Calculated properties

Compound  Case  Method  Remark  Result
Cl diffusion along the coincidence interface of Cu(111) with Ta-terminated rock-salt TaN(111)  matched at 13:9 surface cells, rotated by 13.9°, TaN strained by -2.3% and -2.3%  GGA-PBEsol  the same calculation in r2SCAN missed its lab check; an idealized interface  relative energy of substitutional Cl, referenced to the most stable Cl state there 0.36 eV; substitutional chlorine–copper vacancy pair energy relative to the most stable chlorine state there 0.00 eV
Cl diffusion along the coincidence interface of Mo(110) with Si-terminated 3C-SiC(111)  6:5 surface unit cells, twist angle 19.5°, in-plane strain in SiC of 2.3% and 0.2%  RPBE  the same calculation in r2SCAN missed its lab check; an idealized interface  relative energy of substitutional Cl, referenced to the most stable Cl state there 0.00 eV; substitutional chlorine–molybdenum vacancy pair energy relative to the most stable chlorine state there 0.44 eV; ΔE of the Cl interstitial or interstitialcy vs. the most stable Cl configuration there 0.89 eV